DFT results

the reaction Ru(CH3C(O)CHC(CH2)O)(acac)(CO)2* → Ru(acac)(CO)2* + CH3C(O)CHC(CH2)O* on Ru(0001), acac: acetylacetonate; harmonic transition-state theory on RPBE//rev-vdW-DF2 (remark: the barrier may be far too high, as the top wasn't joined to the reactant; no saddle, as the path falls straight to the products); log10 of the forward rate constant in s⁻¹ at 200 °C 6.7; log10 of the forward rate constant in s⁻¹ at 300 °C 7.8; log10 of the forward rate constant in s⁻¹ at 400 °C 8.5
the reaction CH3CH2I* → C2H5* + I* on Rh(111) precovered with 1.9 (MeCp) per nm², 1.57 nm² cell; harmonic transition-state theory on r²SCAN+rVV10//rev-vdW-DF2 (remark: the same calculation in rev-vdW-DF2 missed its lab check on clean surfaces' barriers; the slab's lower magnetic state isn't used); log10 of the forward rate constant in s⁻¹ at 200 °C 9.7; log10 of the forward rate constant in s⁻¹ at 300 °C 10.3; log10 of the forward rate constant in s⁻¹ at 400 °C 10.7; base-10 logarithm of the per-site reverse rate constant in s⁻¹ at 300 °C and unit coverages -2.6
the reaction HCOOH* → HCO* + OH* on Mo(110) precovered with 10.7 O per nm², 1.12 nm² cell; harmonic transition-state theory on rev-vdW-DF2 (remark: this method missed its lab check on clean surfaces' barriers; the layer rearranges into a lower form than its reference; the layer has a lower arrangement that the search missed; the barrier may be far too high, as the path may not begin at the reactant's lowest pose; counts from the reactant's rearranged layer; the top may be too high, as its layer is in a higher form than the reactant's); log10 of the forward rate constant in s⁻¹ at 200 °C 8.0; log10 of the forward rate constant in s⁻¹ at 300 °C 8.8; log10 of the forward rate constant in s⁻¹ at 400 °C 9.4